Calculated properties

C14 Laves phase BaMg2(11-22) surface by r²SCAN+rVV10 -> γ_surf 0.63 J m-2
GdFe4Al8 [I4/mmm], (101) surface by DFT (r2SCAN) -> γ_surf 1.84 J m-2
CuZr24W7N48 [Cm], (111) surface by DFT (r2SCAN) -> γ_surf 1.23 J m-2
rhombohedral Ca2Mg2Ga15(0001) surface [R-3m, rhombohedral] by DFT (r2SCAN) -> γ_surf 0.47 J m-2
TaGe [P213], (111) surface by DFT-PBEsol -> γ_surf 2.25 J m-2
titanium dioxide-II(111) surface by DFT (r2SCAN) -> γ_surf 1.05 J m-2; vs expt.: TiO2 (rutile, P42/mnm): mean surface energy 2.2 J/m² (calorimetry)
orthorhombic Pt3Te2(111) surface [Cmcm, orthorhombic] by DFT (r2SCAN) (remark: perhaps lowered by a distortion) -> γ_surf 0.25 J m-2
monoclinic LaPd3Si2(11-3) surface [C2/m, monoclinic] by DFT (r2SCAN) -> γ_surf 1.23 J m-2
cubic NiAlGe(100) surface [F-43m, cubic], nonmagnetic calculation by r²SCAN+rVV10 -> γ_surf 2.06 J m-2
orthorhombic Sr2Ag2Al(101) surface [Fdd2, orthorhombic] by DFT (r2SCAN) -> γ_surf 0.70 J m-2
trigonal SnTe5(10-12) surface [P-3m1, trigonal] by r²SCAN+rVV10 -> γ_surf 0.34 J m-2
tetragonal Ta4NiAl(111) surface [P4/mcc, tetragonal], nonmagnetic calculation by DFT (r2SCAN) -> γ_surf 2.79 J m-2
tetragonal RbAu2Bi4(211) surface [P42/mnm, tetragonal] by r²SCAN+rVV10 (remark: perhaps lowered by a distortion) -> γ_surf 0.48 J m-2
L10 NiPt(101) surface, nonmagnetic calculation by DFT (r2SCAN) -> γ_surf 1.94 J m-2
hexagonal PrPt5(21-31) surface [P6/mmm, hexagonal] by DFT (r2SCAN) -> γ_surf 1.74 J m-2
monoclinic Th3RuTe2(021) surface [C2/m, monoclinic] by r²SCAN+rVV10 -> γ_surf 1.09 J m-2